TiB2 (space group P6/mmm), (0001) surface, AlB2-type structure, 16.1 Å slab, relaxed in the 1×1 cell, cut between atomic planes 1.61 Å apart, with Ti outermost on one side and B on the other, on the side cut with Ti outermost, for the outermost Ti atom / r2SCAN meta-GGA (remark: r2SCAN probably overstates the clean faces' magnetism) / outward relaxation relative to the bulk-terminated position: -0.07 Å / magnitude of the lateral shift from the unrelaxed bulk position: 0.00 Å / q_Bader: 0.98 e / shortest Ti-B interatomic distance: 2.318 Å / magnetic moment on the atom: 0.57 Bohr magnetons
hydroxylated α-Al2O3(0001), with 15.3 bridging OH per nm², Cl atom (bonded to W; accepting an H bond from O) of intact adsorbed WOCl4, coverage 0.73 per nm² / r2SCAN ΔSCF on r2SCAN+rVV10 geometries (remark: its lab check passed, but had no case like this; a bond of the surface opens) / binding energy Eb of the chlorine 2p3/2 level with respect to the vacuum level of the surface without adsorbates (calibrated to one measured line): 202.48 eV
monoclinic zirconia, Cd substituting for Zr, net spin 1 μB at charge +1 and 0 μB at charge 0 / HSE06 + one-dimensional multiphonon theory (remark: the same atoms are lower as another defect; the host also self-traps holes; from an extrapolated curve; near or past the s-wave limit, so it only shows fast capture; such values missed their lab check badly, and real capture can be far faster) / hole capture cross section by direct multiphonon emission at 300 K for the defect in charge state 0: 1.2e-14 cm² / hole capture cross section by direct multiphonon emission at 150 K for the defect in charge state 0: 1.3e-14 cm² / hole capture cross section by direct multiphonon emission at 450 K for the defect in charge state 0: 1.1e-14 cm² / hole capture coefficient Cp at 300 K by direct multiphonon capture, initial charge state 0: 7.5e-08 cm³/s / Ea of the hole-capture cross-section σp(T) around 300 K (initial charge state q = 0): 0.00 eV
monoclinic HfO2 (space group P21/c), S on O's site next to Sn on Hf's site, charge -1, spin 1/2, on the O site with 3 Hf at a mean 2.08 Å, about C1 symmetry, nucleus: S with 1 Sn at 2.38 Å, 3 Hf at 2.39 to 3.06 Å and 1 O at 2.69 Å, part of the defect, 2.38 Å from the atom with the most spin / r2SCAN on HSE06 geometries (remark: this charge is never the stable one; the isotropic part lacks core polarization) / A_iso(³³S): 44.5 MHz / anisotropic ³³S hyperfine parameter b (A∥ = a + 2b): 14.6 MHz
HZO (HfZrO₄) (space group Pc), defect pair of Ta substituting for Hf and an interstitial H atom, net spin 1 μB at charge -1 and 0 μB at charge -2, in a metastable form at charge -2 / HSE06 hybrid DFT (remark: a lower electronic state was found; the host also self-traps holes; such values missed their lab check) / spectral width of the emission at T = 0 K (h⁺ capture, initial q = -2): 0.49 eV
the transition state in the aqueous oxidation of the Ge-Ge bond of Ge(GeH3)2(OH)-GeH3 (a cluster model of germanium) by H2O2, 3 further explicit waters, etchant at 1 mol/L, one-step oxidation; at this point: 2 Ge-O bonds form, Ge-Ge breaks and O-O breaks / ωB97M-V/SMD//B3LYP-D4 / WBI(Ge–Ge_leaving): 0.75 / q_IAO(central Ge): 0.56 e / IAO-derived partial atomic charge on the Ge being displaced: 0.27 e / Ge-O Wiberg bond order (forming bond): 0.38
TiSi2 (space group Cmcm), dissolved Os, rich limits set by the pure elements or spontaneous vacancies, ignoring other compounds / r2SCAN meta-GGA (remark: not checked against measurements) / activation energy for interstitial diffusion at equilibrium under Ti-rich conditions, referenced to the most stable site: 5.11 eV / activation energy for interstitial diffusion at equilibrium under Si-rich conditions, referenced to the most stable site: 4.40 eV
attack of aqueous F⁻, accompanied by NH₄⁺, on SiGe (modeled by the SiH₃-GeH₃ cluster) with rupture of the Si–Ge bond, 3 further explicit waters, etchant at 1 mol/L, its parts already together, associative path / PBE0-D3(BJ)/SMD//B3LYP-D4 (remark: this method missed its lab check; ωB97M-V's barriers for Ge and SiGe are far above those from measured etch rates) / Gibbs free energy of activation ΔG‡ at 25 °C for the greatest climb from the reactants or any previously reached minimum: 80.2 kJ mol⁻¹ / base-10 logarithm of the per-bond Eyring rate in s⁻¹ at 25 °C and a pre-associated etchant concentration of 1 mol L⁻¹: -1.3